Calculated properties

detailed balance with unit sticking on optB88-vdW//rev-vdW-DF2 run on SiBr₃Cl/C49-TiSi₂(021) (Si-terminated, a < c < b) (remark: the same calculation in rev-vdW-DF2 missed its lab check on binding energies) finished: log10 of the desorption rate constant in s⁻¹ (200 °C) = 11.7, log10 of the desorption rate constant in s⁻¹ (300 °C) = 12.6, log10 of the desorption rate constant in s⁻¹ (400 °C) = 13.1
PBEsol ΔSCF on r2SCAN+rVV10 geometries run on clean α-Al₂O₃(0001), C atom (bonded to H and 2 C; one of 5 alike) of intact adsorbed benzene, 0.73 nm⁻² coverage finished: core-level C 1s binding energy (from the vacuum level of the adsorbate-free surface, calibrated to one measured line) = 290.41 eV
rev-vdW-DF2 run on reaction Cu(hfac)(vtms)(g) + 3/2 [Al(N(CH3)2)3]2(g) + 7/2 H2(g) → CuAl2(s) + Al(N(CH3)2)2(hfac)(g) + vtms(g) + 7 HN(CH3)2(g), hfac: hexafluoroacetylacetonate, vtms: vinyltrimethylsilane, SiC5H12 (remark: this method missed its lab check, putting depositions too far uphill) finished: electronic reaction energy = 2.10 eV, reaction free energy with each gas at 1 bar (200 °C) = -0.66 eV, reaction free energy with each gas at 1 bar (300 °C) = -1.32 eV, reaction free energy with each gas at 1 bar (400 °C) = -1.97 eV
r2SCAN with half a core hole run on low-density amorphous structure of InGaZnO₄ at 5.24 grams per cubic centimetre, O atom (neighbours Zn at 1.89 Å (which has 4 O), In at 2.02 Å (5 O), In at 2.09 Å (5 O)), sample 3, generated by quenching, no defect introduced, smeared by 1 eV, energy axis anchored to the peak position measured for ZnO (remark: not checked against measurements; a learned potential made the glass) finished: peak cross-section of the O K-edge absorption (1st of 4 peaks) = 0.90 Mb, peak cross-section of the O K-edge absorption (2nd of 4 peaks) = 1.09 Mb, peak cross-section of the O K-edge absorption (3rd of 4 peaks) = 0.57 Mb, peak cross-section of the O K-edge absorption (4th of 4 peaks) = 0.47 Mb
r2SCAN-D4//ωB97X-D3(BJ) run on electron-impact fragmentation of SbCl₂(SH) gas into the cation SbCl(SH)⁺ and the atomic anion Cl⁻ (remark: not checked against measurements) finished: thermochemical threshold energy at 0 K = 7.56 eV
r2SCAN+SOC run on Al₆Re [No. 63] (remark: not checked against measurements) finished: ballistic conductance per area (across the (001) plane) = 0.308 ×10¹⁵ S/m², ballistic conductance per area (across the (100) plane) = 0.192 ×10¹⁵ S/m², ballistic conductance per area (across the (010) plane) = 0.275 ×10¹⁵ S/m², ballistic conductance per area (across the (110) plane) = 0.235 ×10¹⁵ S/m², ballistic conductance per area (across the (101) plane) = 0.243 ×10¹⁵ S/m², ballistic conductance per area (across the (011) plane) = 0.279 ×10¹⁵ S/m²
RPBE on rescaled r2SCAN geometries run on rhodium aluminide [No. 221], freestanding 1.94 nm thick membrane with (100) surface orientation, made, 13-layer slab, Al-terminated on both sides finished: density of states at the Fermi level = 0.480 states/(eV atom)
CCSD(T)//ωB97X-D3(BJ) run on gas-phase dissociation AuMe(C2H4) → Au(C2H4) + CH3 (remark: not checked against measurements) finished: bond dissociation energy at 0 K = 3.30 eV
r2SCAN + harmonic transition-state theory run on vacant O site near the boundary between non-crystalline HfO₂ and non-crystalline InGaZn₄O₇, 2.7 Å into the amorphous InGaZn4O7 from interface 1, total charge +1, reaction: H in the O vacancy → the vacancy + H on a nearby anion (remark: one path at one site in one model; the reactants have a lower arrangement; only H's modes are counted; no tunnelling; not checked against measurements) finished: kinetic isotope effect on the forward rate, hydrogen over deuterium (at 125 °C) = 1.7, kinetic isotope effect on the forward rate, hydrogen over deuterium (at 400 °C) = 1.5
rev-vdW-DF2//r2SCAN+rVV10 run on initially bare a-HfO₂ after replacement of 5.0 O/nm² with Br (2 Br per O replaced), removal of one surface atom as HfBr4(g), 1.20 nm² supercell (remark: not checked against measurements; a rebuilt layer, which a real surface needn't reach; an upper bound; one patch of a glass that a learned potential made) finished: removal energy (at the easiest site found, with any ligands taken from the surface) = 0.69 eV
rev-vdW-DF2 run on Al(CH₃)₂Cl(a) → Al(CH₃)₂(a) + Cl(a) on NiAl(110)-Al/Ni (remark: the saddle has no imaginary mode on a rigid slab) finished: Al-Cl distance in the transition state (breaking bond) = 3.52 Å, net Bader charge on the adsorbate in the transition state = -0.23 e, zero-point correction to the forward barrier = -0.02 eV
ωB97M-V/SMD//B3LYP-D4 run on the aqueous cleavage of the Si-N bond of Si(NH2)3-N(CH3)SiH3 (a cluster model of SiCN) by acid hydrolysis with H3O⁺, 3 further explicit waters, etchant at 1 mol/L, associative path (remark: this method missed its lab check; in ωB97M-V/SMD it lies below a neighboring minimum, so is no barrier from that side) finished: Gibbs energy of the fifth transition state relative to the separated reactants (H transfer, 25 °C) = -58.9 kJ/mol
ωB97X-D3(BJ) run on gaseous GeF2⁺, doublet, cation of: difluorogermylene finished: harmonic wavenumber (mode 1 of 3 in ascending order) = 204 cm-1, harmonic wavenumber (mode 2 of 3 in ascending order) = 759 cm-1, harmonic wavenumber (mode 3 of 3 in ascending order) = 809 cm-1
r2SCAN+rVV10 run on dangling bond on an N atom bonded to three Ga, near Si₃N₄/polar-Al₀.₂₅Ga₀.₇₅N interfaces, 0.9 Å into the Al0.25Ga0.75N from interface 2, the N face, (000-1), of Al0.25Ga0.75N against Si3N4, total charge 0, reaction: N-H + H′2 → N-H′ + HH′ (remark: one path at one site in one model; an end point may not be fully relaxed; the path dips below its end; not checked against measurements) finished: energy of the final state relative to the neutral passivated site alone and H2 in the gas = 0.72 eV
DFT-PBEsol run on fluorite-type nickel disilicide, Cd-for-Ni substitution (remark: not checked against measurements) finished: change in formation energy at a hydrostatic volume change of -1.5% = 320 meV, change in formation energy at a hydrostatic volume change of +1.5% = -312 meV, change in formation energy at -2% biaxial strain in the (001) plane = 150 meV, change in formation energy at +2% biaxial strain in the (001) plane = -294 meV, change in formation energy at -1% strain under uniaxial stress along [100] = 26 meV, change in formation energy at +1% strain under uniaxial stress along [100] = -46 meV
B2GP-PLYP-D3(BJ)//ωB97X-D3(BJ) run on gas-phase dissociative ionization e⁻ + IrCp(CO)(PH3) → IrCp(PH3)⁺ + CO + 2 e⁻ (remark: not checked against measurements) finished: thermochemical threshold energy at 0 K = 9.50 eV
HSE06 on r2SCAN geometries run on amorphous oxide with a metal composition of In:Ga:Zn = 10:1:1, O atom (neighbours In at 2.12 Å (which has 5 O), In at 2.18 Å (6 O), In at 2.26 Å (6 O); 2.78 Å from the defect) at interstitial H (charge -1; as H on metal; nearest metals In at 1.9 Å, In at 2.3 Å, In at 2.9 Å, Ga at 3.1 Å and Ga at 3.4 Å) (remark: such values missed their lab check; a learned potential made the glass; usually not the lowest form at this charge) finished: quadrupole coupling C_Q of ¹⁷O = 3.63 MHz, field-gradient asymmetry η = 0.58
LAK with a full core hole on r2SCAN geometries run on amorphous oxide with a metal composition of In:Ga:Zn = 4:1:1, O atom (neighbours Ga at 1.87 Å (which has 5 O), In at 2.10 Å (6 O), In at 2.10 Å (5 O); 2.39 Å from the defect) at an O vacancy (charge +2; the missing O was bonded to 3 In and 1 Zn; nearest metals In at 2.4 Å, In at 2.4 Å, In at 2.5 Å, Zn at 2.5 Å and Zn at 3.2 Å), 1 eV line broadening, absolute energy scale set by the measured peak of ZnO (remark: not checked against measurements; a learned potential made the glass) finished: peak cross-section of the O K-edge absorption (1st of 4 peaks) = 1.24 Mb, peak cross-section of the O K-edge absorption (2nd of 4 peaks) = 0.77 Mb, peak cross-section of the O K-edge absorption (3rd of 4 peaks) = 0.60 Mb, peak cross-section of the O K-edge absorption (4th of 4 peaks) = 0.46 Mb
ωB97M-V//ωB97X-D3(BJ) run on gas-phase reaction WCl5 + SiF(OH)(OSiH3)2 → W(OSiF(OSiH3)2)Cl4 + HCl, second reactant: a molecular model of a silanol beside a fluoride; surface modeled: silica (remark: not checked against measurements; strong spin-orbit coupling is left out) finished: reaction enthalpy at 298 K = -49.9 kJ/mol, Gibbs energy of reaction at 100 °C and 1 bar = -26.9 kJ/mol, Gibbs energy of reaction at 200 °C and 1 bar = -21.1 kJ/mol, Gibbs energy of reaction at 300 °C and 1 bar = -15.4 kJ/mol, Gibbs energy of reaction at 400 °C and 1 bar = -9.9 kJ/mol
DFT-HSE06 run on an O vacancy near the interface of amorphous Al2O3 on amorphous InGa3Zn2O8, 1.1 Å into the amorphous InGa3Zn2O8 from interface 1, total charge +1, reaction: H in the O vacancy → the vacancy + H on a nearby anion (remark: one path at one site in one model; not checked against measurements) finished: forward barrier = 1.26 eV, reverse barrier = 0.73 eV, reaction energy (final less initial state) = 0.53 eV
ωB97M-V/SMD//B3LYP-D4 run on aqueous cleavage of the B-O bond of [B(OH)3-OSiH3]⁻ (a cluster model of borosilicate glass) by F⁻, 3 additional explicit water molecules, 1 M etchant, dissociative pathway (remark: this method missed its lab check; continuum solvation is poor at so high a charge) finished: Gibbs energy barrier at 25 °C (largest rise from the reactants or any minimum reached first) = 60.9 kJ/mol, log10 of the Eyring rate per bond in s⁻¹ (25 °C, 1 mol/L of etchant) = 2.1, log10 of the second-order Eyring rate constant per bond in L mol⁻¹ s⁻¹ (25 °C, dilute limit) = 2.1
one-shot HSE06 on r2SCAN+rVV10 orbitals and geometries run on a free-standing (101) film of 6 cation layers cut from rutile (P42/mnm) TiO2, 2×1 cell, with 1 × (O replaced by 2 F) on each face per 50 Å² cell (remark: not checked against measurements; these methods wrongly put other TiO2 phases below rutile) finished: energy relative to the bulk rutile (P42/mnm) phase and free HF and H2O at 0 K = 125.1 meV per cation
PBEsol on HSE06 geometries run on 4H-silicon carbide, C vacancy defect adjacent to a P-for-C substitution, 4H polytype, charge 0, spin 1/2, on the hexagonal site of C and the quasi-cubic site of C, about Cs symmetry, nucleus: P with 4 Si at 2.14 to 2.26 Å, part of the defect, 3.4 Å from the atom with the most spin (remark: this charge is never the stable one; the isotropic part lacks core polarization; in a test radical the isotropic part was over 25% off the all-electron value) finished: isotropic ³¹P hyperfine coupling a = -20.7 MHz, axial ³¹P hyperfine coupling b (A∥ = a + 2b) = -1.07 MHz
rev-vdW-DF2 run on AlMeCl2 adsorbed on bare Ru(0001), coverage 0.99 per nm², intact (remark: at best metastable, as a reacted form is lower in r2SCAN+rVV10) finished: shortest bond from adsorbate Al to surface Ru = 2.54 Å